Computed values

crystal & space group & system & method & remark & principal ⁹¹Zr hyperfine value (smallest in size) [MHz] & principal ⁹¹Zr hyperfine value (middle in size) [MHz] & principal ⁹¹Zr hyperfine value (largest in size) [MHz] \\
\hline
cubic Y₂O₃ & Ia3̄, no. 206 & Zr substituting for Y neighboring F substituting for O, charge -1, spin 1/2, on the Y site with 6 O at a mean 2.28 Å, about C1 symmetry, nucleus: Zr with 5 O at 2.07 to 2.44 Å, part of the defect, 3.94 Å from the atom with the most spin & HSE06 & hardly checked against measurements for such a metal; the isotropic part is numerically unsure by about 3 MHz; the isotropic part lacks core polarization & -0.12 & -0.38 & -0.82 \\
HfZrO4 & Pc & Mg on Hf's site next to Si on Hf's site, polar orthorhombic phase, Hf and Zr in alternate (001) planes, charge -1, spin 1/2, about C1 symmetry, nucleus: Zr with 7 O at 2.10 to 2.22 Å, 2.15 Å from the atom with the most spin & HSE06 & this charge is never the stable one; the isotropic part is numerically unsure by about 3 MHz; the isotropic part lacks core polarization & 7.97 & 9.05 & 10.1 \\
baddeleyite (ZrO₂) & - & Ti substituting for Zr neighboring Ca substituting for Zr, charge -1, spin 1/2, about C1 symmetry, nucleus: Zr with 7 O at 1.99 to 2.35 Å, 2.19 Å from the atom with the most spin & HSE06 & this charge is never the stable one; the isotropic part is numerically unsure by about 3 MHz; the isotropic part lacks core polarization & 11.9 & 13.6 & 14.0 \\
wurtzite AlN & P63mc & S on N's site next to Zr on Al's site, charge -1, spin 1/2, about C1 symmetry, nucleus: Zr with 4 N at 2.13 to 2.50 Å and 1 S at 2.42 Å, part of the defect and with the most spin & HSE06 & hardly checked against measurements for such a metal; the ground state is unsure; much of the isotropic part may be the PAW potential's error; the isotropic part is numerically unsure by about 3 MHz; the orbital term is left out, and may be large; the isotropic part lacks core polarization & 49.0 & 52.8 & 85.3 \\